DFT (PBEsol) predicts that the (11-20) surface of TaNbN2 (P-6m2) (10.3 Å film) has a density of states at the Fermi level of 0.259 states/eV per atom.
PBEsol+SOC gives RuCuAl2 (P4/mmm) a density of states at the Fermi level of 0.315 states/eV per atom and a ⟨v_F⟩ of 6.418 10⁵ m/s.
DFT (PBE) predicts that CdIn3 (P63/mmc) (remark: doubtful) has a density of states at the Fermi level of 0.437 states/eV per atom.
DFT-LDA predicts that In(111) (Im-3m) (film 7.7 angstroms in thickness) (remark: doubtful) has a density of states at the Fermi level of 0.441 states/eV per atom.
DFT-LDA gives PtPBr (P3m1) a density of states at the Fermi level of 0.105 states/eV per atom.
r2SCAN meta-GGA predicts that CoB (Pnma) has a density of states at the Fermi level of 0.089 states/eV per atom.
BLYP predicts that LuS (P6_3/mmc) has a density of states at the Fermi level of 0.631 states/eV per atom and a ⟨v_F⟩ of 4.449 10⁵ m/s.
PBE+D2 predicts that TiMo (Cmmm) has a density of states at the Fermi level of 1.208 states/eV per atom and a ⟨v_F⟩ of 4.360 10⁵ m/s.
DFT (PBE) gives PtNiGeSi (Pmn2_1) a density of states at the Fermi level of 0.308 states/eV per atom.
r2SCAN meta-GGA predicts that B31 NiSi(100) (film 7.6 angstroms in thickness) has a density of states at the Fermi level of 0.533 states/eV per atom.
DFT-LDA predicts that FeB-type TiSi(010) (Pnma) (film 5.4 angstroms in thickness) has a density of states at the Fermi level of 0.561 states/eV per atom.
DFT (PBE) predicts that TaTiSi2 (Pmc2_1) (remark: doubtful) has a density of states at the Fermi level of 0.458 states/eV per atom.
DFT (PBEsol) predicts that RhCo(010) (Amm2) (film 3.7 angstroms in thickness) (remark: doubtful) has a density of states at the Fermi level of 1.766 states/eV per atom.
DFT (PBEsol) gives TaMo (Cmmm) a density of states at the Fermi level of 0.705 states/eV per atom.
r2SCAN meta-GGA gives Mn3Pt(0001) (P6_3/mmc) (film 7.9 angstroms in thickness) (remark: doubtful) a density of states at the Fermi level of 0.579 states/eV per atom.
r2SCAN+D3(BJ)-ATM+SOC predicts that ZrTa (Cmmm) has a density of states at the Fermi level of 1.595 states/eV per atom and a ⟨v_F⟩ of 4.157 10⁵ m/s.
PW91 predicts that NbW2Mo2 (Fmmm) has a density of states at the Fermi level of 0.486 states/eV per atom.
DFT (PBEsol) gives AgSe(010) (C2/c) (film 6.2 angstroms in thickness) a density of states at the Fermi level of 0.981 states/eV per atom.
PBE+D3(BJ) gives a nanosheet of TiSnS2Se2 (Pm) (1-layer) a density of states at the Fermi level of 0.200 states/eV per atom.
PBE+D3(BJ) predicts that a sheet of SbGaSe2Te (R3m) (2 layers) has a density of states at the Fermi level of 0.158 states/eV per atom.
DFT (PBEsol) predicts that a slab cut parallel to the (001) plane of W2Re (t_film ≈ 13 Å, surface ∥ parent {110}_cubic, outermost W → Nb) has a density of states at the Fermi level of 0.865 states/eV per atom.
PW91 predicts that Zr2CN (P4/mmm) has a density of states at the Fermi level of 0.246 states/eV per atom and a ⟨v_F⟩ of 8.090 10⁵ m/s.
revPBE predicts that ordered Hf0.5Ti0.5Ge(010) (P2_1/m) (film 11.4 angstroms in thickness) has a density of states at the Fermi level of 0.518 states/eV per atom.
PBE+D3(BJ) gives ordered In0.5Ga0.5Sb0.5As0.5 (R3m) a density of states at the Fermi level of 0.103 states/eV per atom.